First-principles data

r2SCAN meta-GGA run on orthorhombic NbW2 intermetallic (space group Cmmm), (010) slab, 13.5 Å thin film finished: work function = 4.61 eV
PET-OMAD-S (machine-learned potential) run on TiNb3Mo2Al4 (space group P1) finished: mean atomic volume = 16.0 Å3/atom
r2SCAN+D3(BJ) run on 2H-MoSe2, Ga-on-Mo substitution, site fraction 1/8 (remark: doubtful) finished: net magnetic moment of the simulation cell (spin only) = 0.253 Bohr magnetons, largest local magnetic moment (spin contribution) = 0.060 Bohr magnetons
r2SCAN meta-GGA run on tetragonal BaSrZn2 intermetallic (space group P4/mmm), neutral Ba self-interstitial, periodic cell with 32 atoms finished: N(E) within ~0.4 eV of EF = 0.733 states/eV per atom
r2SCAN meta-GGA run on triclinic Ba2Se3S (space group P1), neutral Se vacancy (site 2 of 3), 36-atom simulation cell, with respect to the elemental phases finished: formation energy = 0.79 eV
DFT (PBEsol) run on monoclinic titanium mercury bromide Ti2HgBr4 (space group C2/m) finished: B0 = 15 GPa
TM run on tetragonal tantalum niobium silicide TaNb2Si2 (space group P4/mbm) finished: N(E) within ~0.4 eV of EF = 0.551 states/eV per atom
optB88-vdW run on orthorhombic magnesium tin oxide MgSnO2 (space group Pmm2) finished: theoretical widest gap in the density of states around EF = 1.374 eV, theoretical energy gap between occupied and unoccupied states = 1.374 eV
HSE06 hybrid DFT run on cubic barium uranium nickel oxide Ba2UNiO6 (space group Fm-3m) finished: theoretical widest gap in the density of states around EF = 3.110 eV, theoretical energy gap between occupied and unoccupied states = 3.110 eV, largest local magnetic moment (spin contribution) = 1.695 Bohr magnetons
DFT (PBEsol) run on rhombohedral zirconium tantalum molybdenum carbide Zr2TaMoC4 (space group R3m) finished: heat of formation = -0.63 eV atom⁻¹
r2SCAN+SOC run on tetragonal titanium tantalum niobium carbide TiTa2NbC4(110) slab (space group P4/mmm), 6.6 Å thin film finished: work function = 3.46 eV
PBEsol+DMFT run on hexagonal lanthanum manganese tin germanide LaMn6Sn4Ge2(10-11) slab (space group P6/mmm), 4.1 Å thin film finished: maximum PM-phase persistent d-shell moment = 3.472 Bohr magnetons, maximum equal-time d-shell moment = 3.636 Bohr magnetons
HISS run on CdS (space group P42/mnm), (001) surface, 10.4 Å film finished: ionization energy = 6.80 eV; vs lab value: CdS (P63mc): ionisation energy 7.21 eV
r2SCAN-L run on L12 Pt3Ti, Lu-on-Ti substitution, site fraction 1/8 (remark: doubtful: it includes the strain energy of another functional's geometry) finished: energy of substitution = -1.17 eV
PBEsol+DMFT run on tetragonal praseodymium manganese germanide PrMn2Ge2(100) slab (space group I4/mmm), 3.9 Å thin film finished: maximum PM-phase persistent d-shell moment = 3.142 Bohr magnetons, maximum equal-time d-shell moment = 3.377 Bohr magnetons
SOGGA run on tetragonal Rh8Fe2ZrHfMg4 (space group I4/mmm) (remark: doubtful: it includes the strain energy of another functional's geometry) finished: heat of formation = -0.49 eV atom⁻¹